[GW (G0W0 from PBEsol)] SbF3 (Ama2): computed minimum direct energy gap = 7.330 eV
[r²SCAN] Mo4CoP (I422): calculated density = 9.480 g/cc, average nearest-neighbor distance = 2.474 Å, a = 5.924 Å, lattice parameter c = 4.729 Å, average of the 15 shortest interatomic distances from the Mo site = 2.872 Å
[r²SCAN] D019 Mn3Ge, biaxially strained by +2.4% in the (0001) plane: atomic volume = 15 A^3/atom
[PBEsol] V4GaSiN2 (P-6m2): atomic volume = 11 A^3/atom
[PBEsol] RuCuAl2 (Cm): minimum optical phonon frequency ω_min at the Γ point (imaginary modes negative) = 120.9 cm⁻¹
[HSE06] Ag2CdGeS2TeSe (P1): atomic volume = 26 A^3/atom
[r²SCAN] Rb2PdCuF6 (Fm-3m), on the lattice of Rb2PdAgF6: spin polarization near the Fermi level = 99.99 %, largest on-site spin moment = 1.348 μ_B
[vdW-DF3-opt1] LiScSTe (Cc) (remark: doubtful): orientationally averaged effective hole mass (harmonic average) = 2.541 m_e
[r²SCAN] Ga4CO4 (I-4), uniaxial strain ∥ [110]: +1.5% (remark: without LO-TO splitting): highest-frequency Γ mode without LO–TO splitting = 768 cm⁻¹
[rVV10] MoVTe4 (P-6m2), uniaxial strain ∥ [1-100]: -4.5%: net spin moment = 0.2 μB per atom
[HSE06+D3] OsO4 (I-42m), pressurized to 4 GPa: a = 4.228 Å, lattice parameter c = 7.819 Å, calculated density = 6.041 g/cc, average nearest-neighbor distance = 1.698 Å, minimum distance from O to its nearest neighbors = 1.698 Å, distance from oxygen to the furthest atom in its first coordination sphere = 1.698 Å; vs lab value: OsO4 (monoclinic, C2/c) at ambient pressure: density 4.906 g/cm³ (295 K)
[rVV10] Ti2Mo2SSe7 (P3m1): elastic constant C33 = 51.34 GPa, elastic constant C44 = 7.96 GPa, polycrystalline Poisson's ratio ν (Hill average) = 0.292
[LDA] ZnCdHg3STe4 (Cm): atomic volume = 31 A^3/atom
[HSE06+D3(BJ)] Sn2PtS4Se2 (C2/m), biaxially strained by -0.5% in the (100) plane: computed minimum direct energy gap = 1.907 eV
[r²SCAN+D3(BJ)] HfZrTiS6 (Cm) (remark: without LO-TO splitting): highest-frequency Γ mode without LO–TO splitting = 355 cm⁻¹
[DD-RSH-CAM] ZnCd3Te4 (Amm2): computed bandgap = 1.8 eV
[GW (G0W0 from PBEsol)] ZnY4Se7 (Cm): computed bandgap = 1.4 eV
[LDA] In4SbN3 (P-43m): atomic volume = 19 A^3/atom
[DD-RSH-CAM] CsKS (F-43m): computed bandgap = 4.1 eV
[r²SCAN] PrAuSn (P63mc), in the unit cell of PrAuGe: electronic DOS in a window of about ±0.2 eV centered on the Fermi energy = 0.945 states/eV per atom, spin polarization near the Fermi level = 88.60 %, largest on-site spin moment = 2.093 μ_B
[HSE06] ZrNbSb (I4/mmm), biaxially strained by +2% in the (100) plane: atomic volume = 21 A^3/atom
[HISS] Mo3As (Pm-3n), in the unit cell of Nb3As (remark: doubtful; without LO-TO splitting): highest-frequency Γ mode without LO–TO splitting = 204 cm⁻¹
[PBEsol] In5AlAs3Bi3 (P3m1): atomic volume = 32 A^3/atom
[PBEsol] SrMgCo2Si2 (P-3m1): electronic DOS in a window of about ±0.2 eV centered on the Fermi energy = 0.685 states/eV per atom, spin polarization near the Fermi level = -3.76 %, modulus of rigidity (Hill average) = 57.91 GPa, polycrystalline Young's modulus (Hill) = 142.1 GPa, elastic constant C11 = 198.7 GPa, elastic constant C12 = 56.13 GPa